Relaxed structures from a DFT study of atomic H adsorbed on Si-terminated tetragonal MoSi2(112) precovered with 6.5 Br per nm²

They can include metastable forms and reference structures, such as a clean host or a free molecule. Learned potentials proposed many of the starting structures, and made any amorphous part.

A slab (Br8HMo24Si60), relaxed in rev-vdW-DF2 with the first 48 atoms held:
93
Lattice="12.8556 0 0 -3.222 9.6417 0 0 0 25" pbc="T T F"
Si 3.178 3.18 6
Si 9.606 3.18 6
Si -0.039 6.394 6
Si 6.389 6.394 6
Si 3.172 9.608 6
Si 9.6 9.608 6
Si 5.609 2.397 6.673
Si 12.036 2.397 6.673
Si 2.392 5.611 6.673
Si 8.82 5.611 6.673
Si -0.825 8.825 6.673
Si 5.603 8.825 6.673
Mo 1.581 1.583 7.321
Mo 8.009 1.583 7.321
Mo 4.793 4.797 7.321
Mo 11.22 4.797 7.321
Mo 1.576 8.011 7.321
Mo 8.004 8.011 7.321
Si 3.982 0.769 7.968
Si 10.41 0.769 7.968
Si 0.765 3.983 7.968
Si 7.193 3.983 7.968
Si 3.977 7.197 7.968
Si 10.404 7.197 7.968
Si 3.196 3.199 8.641
Si 9.624 3.199 8.641
Si -0.02 6.413 8.641
Si 6.407 6.413 8.641
Si 3.191 9.627 8.641
Si 9.619 9.627 8.641
Mo 5.597 2.385 9.289
Mo 12.024 2.385 9.289
Mo 2.38 5.599 9.289
Mo 8.808 5.599 9.289
Mo -0.836 8.813 9.289
Mo 5.591 8.813 9.289
Si 1.57 1.571 9.937
Si 7.997 1.571 9.937
Si 4.781 4.785 9.937
Si 11.209 4.785 9.937
Si 1.564 7.999 9.937
Si 7.992 7.999 9.937
Si 4 0.787 10.609
Si 10.428 0.787 10.609
Si 0.784 4.001 10.609
Si 7.212 4.001 10.609
Si 3.995 7.215 10.609
Si 10.423 7.215 10.609
Mo 9.609 3.199 11.239
Mo 3.19 3.2 11.259
Mo -0.03 6.395 11.262
Mo 6.409 6.394 11.274
Mo 3.201 9.631 11.259
Mo 9.619 9.614 11.259
Si 5.617 2.398 11.869
Si 12.001 2.398 11.902
Si 2.415 5.609 11.852
Si 8.752 5.656 11.878
Si -0.828 8.821 11.863
Si 5.627 8.832 11.877
Si 8.043 1.62 12.606
Si -1.492 4.745 12.559
Si 1.604 1.561 12.736
Si 4.796 4.776 12.724
Si 1.597 8.012 12.743
Si 8.014 8.006 12.777
Mo 4.013 0.783 13.107
Mo 3.989 7.222 13.101
Mo 10.448 0.804 13.174
Mo 0.833 4.02 13.196
Mo -2.368 7.244 13.215
Mo 7.219 3.937 13.261
Si 3.235 3.145 13.848
Si 0.057 6.38 13.816
Si 6.281 6.615 13.845
Si 9.649 9.531 13.802
Si 3.201 9.581 13.833
Si 9.535 4.881 13.993
Si -0.42 2.123 14.495
Si 5.643 2.251 14.487
Si 9.304 2.618 14.528
Si 2.623 5.556 14.471
Si -0.472 8.723 14.466
Si 5.577 8.936 14.524
H 0.07 3.816 14.793
Br 6.662 5.181 15.642
Br 9.912 6.43 15.767
Br -0.179 1.934 16.738
Br 5.376 2.14 16.739
Br 2.546 5.584 16.729
Br -0.476 8.763 16.724
Br 9.039 2.64 16.777
Br 5.591 8.62 16.771

A slab (Br8HMo24Si60), relaxed in rev-vdW-DF2 with the first 48 atoms held:
93
Lattice="12.8556 0 0 -3.222 9.6417 0 0 0 25" pbc="T T F"
Si 3.178 3.18 6
Si 9.606 3.18 6
Si -0.039 6.394 6
Si 6.389 6.394 6
Si 3.172 9.608 6
Si 9.6 9.608 6
Si 5.609 2.397 6.673
Si 12.036 2.397 6.673
Si 2.392 5.611 6.673
Si 8.82 5.611 6.673
Si -0.825 8.825 6.673
Si 5.603 8.825 6.673
Mo 1.581 1.583 7.321
Mo 8.009 1.583 7.321
Mo 4.793 4.797 7.321
Mo 11.22 4.797 7.321
Mo 1.576 8.011 7.321
Mo 8.004 8.011 7.321
Si 3.982 0.769 7.968
Si 10.41 0.769 7.968
Si 0.765 3.983 7.968
Si 7.193 3.983 7.968
Si 3.977 7.197 7.968
Si 10.404 7.197 7.968
Si 3.196 3.199 8.641
Si 9.624 3.199 8.641
Si -0.02 6.413 8.641
Si 6.407 6.413 8.641
Si 3.191 9.627 8.641
Si 9.619 9.627 8.641
Mo 5.597 2.385 9.289
Mo 12.024 2.385 9.289
Mo 2.38 5.599 9.289
Mo 8.808 5.599 9.289
Mo -0.836 8.813 9.289
Mo 5.591 8.813 9.289
Si 1.57 1.571 9.937
Si 7.997 1.571 9.937
Si 4.781 4.785 9.937
Si 11.209 4.785 9.937
Si 1.564 7.999 9.937
Si 7.992 7.999 9.937
Si 4 0.787 10.609
Si 10.428 0.787 10.609
Si 0.784 4.001 10.609
Si 7.212 4.001 10.609
Si 3.995 7.215 10.609
Si 10.423 7.215 10.609
Mo 3.193 3.166 11.274
Mo 9.628 3.191 11.265
Mo -0.018 6.419 11.258
Mo 6.398 6.388 11.289
Mo 3.187 9.639 11.274
Mo 9.606 9.629 11.266
Si 5.543 2.438 11.875
Si 12.039 2.395 11.866
Si 2.401 5.602 11.867
Si 8.784 5.631 11.903
Si -0.829 8.826 11.873
Si 5.671 8.751 11.881
Si 8.134 1.644 12.48
Si 1.582 8.02 12.488
Si 1.593 1.563 12.708
Si 11.238 4.801 12.727
Si 8.023 8.014 12.713
Si 4.777 4.748 12.753
Mo 0.782 4.003 13.101
Mo 10.441 7.21 13.111
Mo 10.462 0.815 13.232
Mo 7.245 4.03 13.226
Mo 3.957 7.239 13.179
Mo 4.039 0.691 13.311
Si 9.714 3.173 13.842
Si -0.007 6.332 13.845
Si -3.193 9.559 13.838
Si 3.082 3.383 13.856
Si 6.243 6.328 13.902
Si 6.329 1.596 14.021
Si 4.914 9.405 14.09
H 7.343 7.408 14.321
Si -0.479 2.293 14.47
Si 9.225 5.456 14.476
Si 2.403 5.668 14.536
Si -0.766 8.618 14.506
Si 2.5 8.823 14.63
Br 3.41 1.938 15.662
Br 9.687 0.103 15.831
Br 6.738 3.115 15.801
Br -0.539 2.358 16.736
Br 9.119 5.572 16.741
Br 2.389 5.343 16.784
Br -1.058 8.52 16.756
Br 2.603 8.955 16.887

A slab (Br8HMo24Si60), relaxed in rev-vdW-DF2 with the first 48 atoms held:
93
Lattice="12.8556 0 0 -3.222 9.6417 0 0 0 25" pbc="T T F"
Si 3.178 3.18 6
Si 9.606 3.18 6
Si -0.039 6.394 6
Si 6.389 6.394 6
Si 3.172 9.608 6
Si 9.6 9.608 6
Si 5.609 2.397 6.673
Si 12.036 2.397 6.673
Si 2.392 5.611 6.673
Si 8.82 5.611 6.673
Si -0.825 8.825 6.673
Si 5.603 8.825 6.673
Mo 1.581 1.583 7.321
Mo 8.009 1.583 7.321
Mo 4.793 4.797 7.321
Mo 11.22 4.797 7.321
Mo 1.576 8.011 7.321
Mo 8.004 8.011 7.321
Si 3.982 0.769 7.968
Si 10.41 0.769 7.968
Si 0.765 3.983 7.968
Si 7.193 3.983 7.968
Si 3.977 7.197 7.968
Si 10.404 7.197 7.968
Si 3.196 3.199 8.641
Si 9.624 3.199 8.641
Si -0.02 6.413 8.641
Si 6.407 6.413 8.641
Si 3.191 9.627 8.641
Si 9.619 9.627 8.641
Mo 5.597 2.385 9.289
Mo 12.024 2.385 9.289
Mo 2.38 5.599 9.289
Mo 8.808 5.599 9.289
Mo -0.836 8.813 9.289
Mo 5.591 8.813 9.289
Si 1.57 1.571 9.937
Si 7.997 1.571 9.937
Si 4.781 4.785 9.937
Si 11.209 4.785 9.937
Si 1.564 7.999 9.937
Si 7.992 7.999 9.937
Si 4 0.787 10.609
Si 10.428 0.787 10.609
Si 0.784 4.001 10.609
Si 7.212 4.001 10.609
Si 3.995 7.215 10.609
Si 10.423 7.215 10.609
Mo 6.415 6.407 11.243
Mo 3.183 3.184 11.268
Mo 9.64 3.204 11.256
Mo -0.033 6.407 11.253
Mo 3.173 9.621 11.26
Mo 9.617 9.605 11.261
Si -0.791 2.395 11.869
Si 5.602 2.391 11.866
Si 2.354 5.612 11.906
Si 8.82 5.617 11.868
Si 5.63 8.824 11.85
Si -0.892 8.869 11.877
Si -1.609 4.835 12.622
Si 1.73 7.956 12.597
Si 4.823 4.796 12.708
Si 8.001 7.989 12.729
Si 1.598 1.56 12.787
Si 8.014 1.569 12.755
Mo 10.42 0.793 13.097
Mo 7.225 3.992 13.104
Mo 4.065 7.223 13.125
Mo 4.052 0.835 13.23
Mo 0.794 4.003 13.254
Mo 10.43 7.157 13.26
Si 12.736 0.176 13.836
Si 3.242 3.162 13.813
Si 9.629 3.152 13.822
Si 6.427 6.349 13.836
Si 3.254 9.551 13.845
Si -0.116 8.134 14.011
Si 5.944 2.302 14.461
Si 11.981 2.486 14.509
Si 2.865 5.443 14.499
Si 8.871 5.451 14.481
Si -0.342 5.878 14.533
Si 5.765 8.795 14.454
H 0.918 3.389 14.887
Br 9.86 8.392 15.649
Br 3.485 0.028 15.79
Br 5.953 2.352 16.721
Br 8.585 5.344 16.729
Br 3.045 5.414 16.746
Br 5.766 8.802 16.715
Br 11.918 2.201 16.752
Br -0.622 5.865 16.779

A slab (Br8HMo24Si60), relaxed in rev-vdW-DF2 with the first 48 atoms held:
93
Lattice="12.8556 0 0 -3.222 9.6417 0 0 0 25" pbc="T T F"
Si 3.178 3.18 6
Si 9.606 3.18 6
Si -0.039 6.394 6
Si 6.389 6.394 6
Si 3.172 9.608 6
Si 9.6 9.608 6
Si 5.609 2.397 6.673
Si 12.036 2.397 6.673
Si 2.392 5.611 6.673
Si 8.82 5.611 6.673
Si -0.825 8.825 6.673
Si 5.603 8.825 6.673
Mo 1.581 1.583 7.321
Mo 8.009 1.583 7.321
Mo 4.793 4.797 7.321
Mo 11.22 4.797 7.321
Mo 1.576 8.011 7.321
Mo 8.004 8.011 7.321
Si 3.982 0.769 7.968
Si 10.41 0.769 7.968
Si 0.765 3.983 7.968
Si 7.193 3.983 7.968
Si 3.977 7.197 7.968
Si 10.404 7.197 7.968
Si 3.196 3.199 8.641
Si 9.624 3.199 8.641
Si -0.02 6.413 8.641
Si 6.407 6.413 8.641
Si 3.191 9.627 8.641
Si 9.619 9.627 8.641
Mo 5.597 2.385 9.289
Mo 12.024 2.385 9.289
Mo 2.38 5.599 9.289
Mo 8.808 5.599 9.289
Mo -0.836 8.813 9.289
Mo 5.591 8.813 9.289
Si 1.57 1.571 9.937
Si 7.997 1.571 9.937
Si 4.781 4.785 9.937
Si 11.209 4.785 9.937
Si 1.564 7.999 9.937
Si 7.992 7.999 9.937
Si 4 0.787 10.609
Si 10.428 0.787 10.609
Si 0.784 4.001 10.609
Si 7.212 4.001 10.609
Si 3.995 7.215 10.609
Si 10.423 7.215 10.609
Mo 3.212 3.179 11.248
Mo 9.609 3.2 11.245
Mo -0.034 6.412 11.264
Mo 6.409 6.392 11.276
Mo 3.187 9.636 11.273
Mo 9.618 9.605 11.256
Si 2.421 5.606 11.85
Si 5.612 2.4 11.868
Si 12.005 2.397 11.891
Si 8.757 5.659 11.877
Si -0.839 8.823 11.876
Si 5.633 8.829 11.876
Si 8.047 1.619 12.605
Si -1.479 4.736 12.58
Si 1.582 1.573 12.683
Si 4.806 4.772 12.72
Si 1.595 7.985 12.739
Si 8.024 8.013 12.787
Mo 0.857 3.99 13.122
Mo 3.992 7.224 13.102
Mo 3.998 0.794 13.173
Mo 10.439 0.802 13.17
Mo -2.371 7.261 13.228
Mo 7.227 3.936 13.261
Si 3.227 3.16 13.811
Si 0.062 6.278 13.835
Si 6.287 6.604 13.842
Si 3.225 9.555 13.845
Si 9.635 9.57 13.82
Si 9.533 4.891 13.995
Si -0.416 2.204 14.478
Si 5.761 2.186 14.486
Si 9.328 2.622 14.531
Si 2.637 5.53 14.465
Si -0.403 8.575 14.467
Si 5.608 8.919 14.526
H 3.238 0.644 14.764
Br 6.643 5.166 15.641
Br 9.882 6.438 15.766
Br 5.382 2.138 16.722
Br -0.134 2.197 16.723
Br 2.619 5.525 16.724
Br -0.302 8.502 16.731
Br 9.039 2.632 16.778
Br 5.623 8.611 16.773

A slab (Br8HMo24Si60), relaxed in rev-vdW-DF2 with the first 48 atoms held:
93
Lattice="12.8556 0 0 -3.222 9.6417 0 0 0 25" pbc="T T F"
Si 3.178 3.18 6
Si 9.606 3.18 6
Si -0.039 6.394 6
Si 6.389 6.394 6
Si 3.172 9.608 6
Si 9.6 9.608 6
Si 5.609 2.397 6.673
Si 12.036 2.397 6.673
Si 2.392 5.611 6.673
Si 8.82 5.611 6.673
Si -0.825 8.825 6.673
Si 5.603 8.825 6.673
Mo 1.581 1.583 7.321
Mo 8.009 1.583 7.321
Mo 4.793 4.797 7.321
Mo 11.22 4.797 7.321
Mo 1.576 8.011 7.321
Mo 8.004 8.011 7.321
Si 3.982 0.769 7.968
Si 10.41 0.769 7.968
Si 0.765 3.983 7.968
Si 7.193 3.983 7.968
Si 3.977 7.197 7.968
Si 10.404 7.197 7.968
Si 3.196 3.199 8.641
Si 9.624 3.199 8.641
Si -0.02 6.413 8.641
Si 6.407 6.413 8.641
Si 3.191 9.627 8.641
Si 9.619 9.627 8.641
Mo 5.597 2.385 9.289
Mo 12.024 2.385 9.289
Mo 2.38 5.599 9.289
Mo 8.808 5.599 9.289
Mo -0.836 8.813 9.289
Mo 5.591 8.813 9.289
Si 1.57 1.571 9.937
Si 7.997 1.571 9.937
Si 4.781 4.785 9.937
Si 11.209 4.785 9.937
Si 1.564 7.999 9.937
Si 7.992 7.999 9.937
Si 4 0.787 10.609
Si 10.428 0.787 10.609
Si 0.784 4.001 10.609
Si 7.212 4.001 10.609
Si 3.995 7.215 10.609
Si 10.423 7.215 10.609
Mo 3.207 3.201 11.244
Mo 9.606 3.201 11.245
Mo -0.032 6.405 11.259
Mo 6.388 6.395 11.265
Mo 3.209 9.613 11.264
Mo 9.619 9.61 11.254
Si 5.612 2.402 11.868
Si 12.01 2.405 11.886
Si 2.411 5.613 11.861
Si 8.751 5.664 11.873
Si -0.831 8.818 11.862
Si 5.63 8.831 11.868
Si 8.046 1.616 12.619
Si -1.484 4.745 12.598
Si 1.595 1.57 12.746
Si 4.802 4.761 12.704
Si 1.58 8.007 12.749
Si 8.011 8.005 12.814
Mo 4.011 0.777 13.1
Mo 0.843 4.002 13.119
Mo 10.447 0.815 13.167
Mo 3.997 7.227 13.192
Mo -2.384 7.26 13.22
Mo 7.216 3.945 13.268
Si 3.241 3.126 13.828
Si 0.043 6.35 13.841
Si 6.329 6.557 13.846
Si 3.22 9.576 13.831
Si 9.638 9.58 13.82
Si 9.515 4.896 13.999
Si -0.458 2.243 14.473
Si 5.73 2.167 14.489
Si 9.318 2.623 14.535
Si 2.565 5.486 14.475
Si -0.519 8.736 14.452
Si 5.732 8.877 14.512
H 3.731 6.838 14.884
Br 6.591 5.124 15.67
Br 9.861 6.447 15.764
Br 5.393 2.061 16.731
Br -0.204 2.221 16.718
Br 2.431 5.404 16.736
Br -0.513 8.784 16.713
Br 9.016 2.625 16.778
Br 5.711 8.606 16.759

A slab (Br8Mo24Si60), relaxed in rev-vdW-DF2 with the first 48 atoms held:
92
Lattice="12.8556 0 0 -3.222 9.6417 0 0 0 25" pbc="T T F"
Si 3.178 3.18 6
Si 9.606 3.18 6
Si -0.039 6.394 6
Si 6.389 6.394 6
Si 3.172 9.608 6
Si 9.6 9.608 6
Si 5.609 2.397 6.673
Si 12.036 2.397 6.673
Si 2.392 5.611 6.673
Si 8.82 5.611 6.673
Si -0.825 8.825 6.673
Si 5.603 8.825 6.673
Mo 1.581 1.583 7.321
Mo 8.009 1.583 7.321
Mo 4.793 4.797 7.321
Mo 11.22 4.797 7.321
Mo 1.576 8.011 7.321
Mo 8.004 8.011 7.321
Si 3.982 0.769 7.968
Si 10.41 0.769 7.968
Si 0.765 3.983 7.968
Si 7.193 3.983 7.968
Si 3.977 7.197 7.968
Si 10.404 7.197 7.968
Si 3.196 3.199 8.641
Si 9.624 3.199 8.641
Si -0.02 6.413 8.641
Si 6.407 6.413 8.641
Si 3.191 9.627 8.641
Si 9.619 9.627 8.641
Mo 5.597 2.385 9.289
Mo 12.024 2.385 9.289
Mo 2.38 5.599 9.289
Mo 8.808 5.599 9.289
Mo -0.836 8.813 9.289
Mo 5.591 8.813 9.289
Si 1.57 1.571 9.937
Si 7.997 1.571 9.937
Si 4.781 4.785 9.937
Si 11.209 4.785 9.937
Si 1.564 7.999 9.937
Si 7.992 7.999 9.937
Si 4 0.787 10.609
Si 10.428 0.787 10.609
Si 0.784 4.001 10.609
Si 7.212 4.001 10.609
Si 3.995 7.215 10.609
Si 10.423 7.215 10.609
Mo -0.036 6.414 11.244
Mo 6.417 6.41 11.244
Mo 3.195 3.18 11.259
Mo 9.637 3.204 11.257
Mo 3.175 9.621 11.258
Mo 9.62 9.606 11.277
Si -0.797 2.405 11.877
Si 5.601 2.391 11.863
Si 2.361 5.615 11.894
Si 8.821 5.613 11.869
Si 5.627 8.82 11.851
Si -0.891 8.873 11.88
Si -1.605 4.836 12.604
Si 1.732 7.956 12.587
Si 4.809 4.784 12.734
Si 8.002 7.989 12.72
Si 1.598 1.589 12.783
Si 8.013 1.572 12.752
Mo 10.415 0.794 13.1
Mo 7.221 3.989 13.103
Mo 4.057 7.215 13.126
Mo 4.054 0.827 13.224
Mo 0.793 4.018 13.174
Mo 10.428 7.149 13.259
Si 12.703 0.185 13.838
Si 3.219 3.151 13.821
Si 9.629 3.151 13.826
Si 6.424 6.356 13.83
Si 3.252 9.557 13.843
Si -0.113 8.096 13.995
Si 5.909 2.32 14.458
Si 11.996 2.508 14.521
Si 2.76 5.452 14.484
Si 8.848 5.459 14.482
Si -0.346 5.827 14.533
Si 5.743 8.809 14.461
Br 9.875 8.397 15.633
Br 3.48 0.006 15.766
Br 5.902 2.375 16.718
Br 8.559 5.362 16.73
Br 2.999 5.46 16.731
Br 5.756 8.82 16.722
Br 12.033 2.186 16.766
Br -0.652 5.84 16.775
